Calculated properties

AlZnPdRh (110) in P4mm, No. 99, film 4.3 angstroms in thickness
functional: PET-MAD-S 1.6 (machine-learned potential)
surface energy: 1.7 J m-2

InLa2 (010) in Pnma, No. 62, film 11.1 angstroms in thickness
functional: r2SCAN+SOC
remark: doubtful: it includes the strain energy of another functional's geometry
surface energy: 0.8 J m-2

francium astatide (110) in Pm-3m, No. 221, film 9.9 angstroms in thickness
functional: PET-MAD-S 1.6 (machine-learned potential)
surface energy: 0.2 J m-2

CaScSb in I4/mmm, (100) surface, 6.7 Å film
functional: r2SCAN
surface energy: 0.9 J m-2

Bi2NbCaO8 (010) in Cmmm, No. 65, film 10.7 angstroms in thickness
functional: r2SCAN+D3(BJ)
surface energy: 0.8 J m-2

NiZr2P2 (10-10) in P6_3/mmc, No. 194, film 6.5 angstroms in thickness
functional: HSE06
remark: doubtful: it includes the strain energy of another functional's geometry
surface energy: 2.3 J m-2

HfZrSn in Pnma, (001) surface, 13.6 Å film
functional: HISS+SOC
remark: doubtful: it includes the strain energy of another functional's geometry
surface energy: 1.9 J m-2

GaAg2Sr2 (100) in C2/c, No. 15, film 10.0 angstroms in thickness
functional: HSE06
remark: doubtful: it includes the strain energy of another functional's geometry
surface energy: 0.5 J m-2

PtCo2 (100) in Pnma, No. 62, film 10.3 angstroms in thickness
functional: HSE03
remark: doubtful: it includes the strain energy of another functional's geometry
surface energy: 1.9 J m-2

GaIn4P4Sb (010) in Imm2, No. 44, film 8.4 angstroms in thickness
functional: r2SCAN
surface energy: 0.6 J m-2

TaPd2Cu in I4/mmm, (100) surface, 7.7 Å film
functional: PET-OMAD-S (machine-learned potential)
surface energy: 2.3 J m-2

Ti3Se (010) in Cmcm, No. 63, film 4.7 angstroms in thickness
functional: mBEEF
remark: doubtful: it includes the strain energy of another functional's geometry
surface energy: 1.9 J m-2

SrMgPt2Si2 in P-3m1, (10-10) surface, 11.0 Å film
functional: r2SCAN
surface energy: 1.5 J m-2

Co2Fe7 (0001) in P-3m1, No. 164, film 7.3 angstroms in thickness
functional: r2SCAN
surface energy: 3.1 J m-2

PdPt5 (110) in P4/mmm, No. 123, film 3.9 angstroms in thickness
functional: GAM
remark: doubtful: it includes the strain energy of another functional's geometry
surface energy: 1.6 J m-2

SnAu2In2 (010) in P2_1/m, No. 11, film 4.7 angstroms in thickness
functional: PET-OMAD-S (machine-learned potential)
surface energy: 0.7 J m-2